Computed values

crystal	symmetry	functional	result
tin tantalum telluride SnTaTe2	P-6m2, no. 187	r2SCAN+rVV10	number of 5s electrons per tin atom in filled states 1.8; centre of gravity of the occupied Sn 5s states with respect to the Fermi energy -6.55 eV; number of 5p electrons per tin atom in filled states 2.2; centre of gravity of the occupied Sn 5p states with respect to the Fermi energy -2.61 eV; number of 5d electrons per tantalum atom in filled states 4.2; centre of gravity of the occupied Ta 5d states with respect to the Fermi energy -2.40 eV
C10H14NO5P	P21, no. 4	r2SCAN+rVV10	number of 2p electrons per oxygen atom in filled states 4.8; barycentre of the filled part of the O 2p band referenced to the valence band edge Ev -3.92 eV; number of 2p electrons per nitrogen atom in filled states 3.8; barycentre of the filled part of the N 2p band referenced to the valence band edge Ev -5.09 eV
Mn2Rh3Zn	Cmmm	DFT-r2SCAN	number of 3d electrons per manganese atom in filled states 5.5; centre of gravity of the occupied Mn 3d states with respect to the Fermi energy -2.74 eV; number of 4d electrons per rhodium atom in filled states 8.5; centre of gravity of the occupied Rh 4d states with respect to the Fermi energy -2.45 eV; number of 3d electrons per zinc atom in filled states 10; centre of gravity of the occupied Zn 3d states with respect to the Fermi energy -6.89 eV
strontium indium tantalum oxide Sr2InTaO6	Fm-3m, no. 225	DFT-r2SCAN	number of 5s electrons per indium atom in filled states 0.5; barycentre of the filled part of the In 5s band referenced to the valence band edge Ev -5.50 eV; number of 5p electrons per indium atom in filled states 0.7; barycentre of the filled part of the In 5p band referenced to the valence band edge Ev -3.45 eV; number of 5d electrons per tantalum atom in filled states 2.4; barycentre of the filled part of the Ta 5d band referenced to the valence band edge Ev -3.53 eV
Ba3Ag4In4	Immm	DFT-r2SCAN	number of 5p electrons per indium atom in filled states 2.6; centre of gravity of the occupied In 5p states with respect to the Fermi energy -1.84 eV
C10H8BiCl3N2	P-1	r2SCAN+rVV10	number of 6p electrons per bismuth atom in filled states 1.5; barycentre of the filled part of the Bi 6p band referenced to the valence band edge Ev -3.00 eV; number of 2p electrons per carbon atom in filled states 2.8; barycentre of the filled part of the C 2p band referenced to the valence band edge Ev -4.93 eV; number of 3p electrons per chlorine atom in filled states 5.5; barycentre of the filled part of the Cl 3p band referenced to the valence band edge Ev -1.50 eV
Ru-Pt-Ga compound Ru3PtGa4	Pmmm, no. 47	DFT-r2SCAN	number of 4p electrons per gallium atom in filled states 2.0; centre of gravity of the occupied Ga 4p states with respect to the Fermi energy -4.30 eV
Ca-La-Y-Bi compound CaLa2YBi4	P2/m, no. 10	r2SCAN+rVV10	number of 6p electrons per bismuth atom in filled states 4.0; centre of gravity of the occupied Bi 6p states with respect to the Fermi energy -1.31 eV
cesium copper plutonium oxide Cs2Cu2PuO6	C2/m, no. 12	r2SCAN+U	number of 5f electrons per plutonium atom in filled states 4.8; centre of gravity of the occupied Pu 5f states with respect to the Fermi energy -2.40 eV; number of 2p electrons per oxygen atom in filled states 4.8; centre of gravity of the occupied O 2p states with respect to the Fermi energy -3.18 eV
C9H14O5	P21	r2SCAN+rVV10	number of 2p electrons per carbon atom in filled states 2.7; barycentre of the filled part of the C 2p band referenced to the valence band edge Ev -4.79 eV; number of 1s electrons per hydrogen atom in filled states 0.7; barycentre of the filled part of the H 1s band referenced to the valence band edge Ev -4.80 eV; number of 2p electrons per oxygen atom in filled states 4.5; barycentre of the filled part of the O 2p band referenced to the valence band edge Ev -3.67 eV
calcium chromium nitride Ca3CrN4	Pbca, no. 61	DFT-r2SCAN	number of 3d electrons per chromium atom in filled states 4.2; barycentre of the filled part of the Cr 3d band referenced to the valence band edge Ev -3.28 eV; number of 2p electrons per nitrogen atom in filled states 4.4; barycentre of the filled part of the N 2p band referenced to the valence band edge Ev -1.99 eV
yttrium cobalt germanide Y2CoGe6	Amm2, no. 38	DFT-r2SCAN	number of 4p electrons per germanium atom in filled states 2.7; centre of gravity of the occupied Ge 4p states with respect to the Fermi energy -3.16 eV
Hf3Nb2Ge3	P63/mcm	DFT-r2SCAN	number of 4p electrons per germanium atom in filled states 3.0; centre of gravity of the occupied Ge 4p states with respect to the Fermi energy -3.57 eV
lanthanum nickel germanide LaNi9Ge2	I41/amd, no. 141	DFT-r2SCAN	number of 4s electrons per germanium atom in filled states 1.4; centre of gravity of the occupied Ge 4s states with respect to the Fermi energy -9.99 eV; number of 4p electrons per germanium atom in filled states 3.1; centre of gravity of the occupied Ge 4p states with respect to the Fermi energy -4.65 eV
C8H12N2S4	P21/c, no. 14	r2SCAN+rVV10	number of 2p electrons per carbon atom in filled states 2.8; barycentre of the filled part of the C 2p band referenced to the valence band edge Ev -5.22 eV; number of 1s electrons per hydrogen atom in filled states 0.7; barycentre of the filled part of the H 1s band referenced to the valence band edge Ev -5.51 eV; number of 2p electrons per nitrogen atom in filled states 3.6; barycentre of the filled part of the N 2p band referenced to the valence band edge Ev -3.25 eV
Sr-Mg-In compound Sr2Mg3In	R-3m, no. 166	DFT-r2SCAN	number of 5s electrons per indium atom in filled states 1.7; centre of gravity of the occupied In 5s states with respect to the Fermi energy -5.31 eV; number of 5p electrons per indium atom in filled states 3.5; centre of gravity of the occupied In 5p states with respect to the Fermi energy -1.76 eV
calcium nickel palladium germanide Ca2Ni3PdGe4	P-4m2, no. 115	DFT-r2SCAN	number of 4p electrons per germanium atom in filled states 3.2; centre of gravity of the occupied Ge 4p states with respect to the Fermi energy -3.28 eV
ZnGaON	Pca21	DFT-r2SCAN	number of 3d electrons per zinc atom in filled states 9.9; barycentre of the filled part of the Zn 3d band referenced to the valence band edge Ev -5.04 eV; number of 4s electrons per gallium atom in filled states 0.7; barycentre of the filled part of the Ga 4s band referenced to the valence band edge Ev -6.93 eV; number of 4p electrons per gallium atom in filled states 0.9; barycentre of the filled part of the Ga 4p band referenced to the valence band edge Ev -3.60 eV
zirconium manganese silicide Zr4Mn4Si7	I4/mmm, no. 139	DFT-r2SCAN	number of 4d electrons per zirconium atom in filled states 3.2; centre of gravity of the occupied Zr 4d states with respect to the Fermi energy -2.47 eV; number of 3d electrons per manganese atom in filled states 6.0; centre of gravity of the occupied Mn 3d states with respect to the Fermi energy -2.25 eV; number of 3p electrons per silicon atom in filled states 2.9; centre of gravity of the occupied Si 3p states with respect to the Fermi energy -3.65 eV
Na2CdGeF8	Cmmm	DFT-r2SCAN	number of 2p electrons per fluorine atom in filled states 5.7; barycentre of the filled part of the F 2p band referenced to the valence band edge Ev -2.29 eV
Zr5O2N5	Cm, no. 8	DFT-r2SCAN	number of 4d electrons per zirconium atom in filled states 2.0; centre of gravity of the occupied Zr 4d states with respect to the Fermi energy -4.73 eV; number of 2p electrons per oxygen atom in filled states 4.9; centre of gravity of the occupied O 2p states with respect to the Fermi energy -5.82 eV; number of 2p electrons per nitrogen atom in filled states 4.1; centre of gravity of the occupied N 2p states with respect to the Fermi energy -4.08 eV
Dy-Pt-In compound DyPtIn	P-62m, no. 189	DFT-r2SCAN	number of 5p electrons per indium atom in filled states 2.2; centre of gravity of the occupied In 5p states with respect to the Fermi energy -2.78 eV
Ba-Ag-Au-Zn compound BaAgAu2Zn	I-4m2, no. 119	DFT-r2SCAN	number of 5p electrons per barium atom in filled states 6.0; centre of gravity of the occupied Ba 5p states with respect to the Fermi energy -13.81 eV; number of 4d electrons per silver atom in filled states 9.9; centre of gravity of the occupied Ag 4d states with respect to the Fermi energy -4.69 eV; number of 5d electrons per gold atom in filled states 9.8; centre of gravity of the occupied Au 5d states with respect to the Fermi energy -4.60 eV
Ca-Co-Ga compound Ca3Co2Ga9	Immm, no. 71	DFT-r2SCAN	number of 3d electrons per cobalt atom in filled states 7.9; centre of gravity of the occupied Co 3d states with respect to the Fermi energy -1.98 eV; number of 4s electrons per gallium atom in filled states 1.1; centre of gravity of the occupied Ga 4s states with respect to the Fermi energy -6.76 eV; number of 4p electrons per gallium atom in filled states 2.4; centre of gravity of the occupied Ga 4p states with respect to the Fermi energy -3.23 eV